First-principles data

Q: What does r2SCAN meta-GGA give for Yb2Au2Pb (space group P4/mbm)?
A: The formation enthalpy is -0.8 eV atom⁻¹.

Task: estimate the r2SCAN meta-GGA result for Ba5Zn2 (space group C2/c).
Answer: formation enthalpy -0.1 eV atom⁻¹

Q: What does r2SCAN meta-GGA give for Hf3Zr3NiSb2 (space group P-62m)?
A: The formation enthalpy is -0.6 eV atom⁻¹.

Task: estimate the r2SCAN meta-GGA result for Sc3CoSi2 (space group Pnma).
Answer: formation enthalpy -0.7 eV atom⁻¹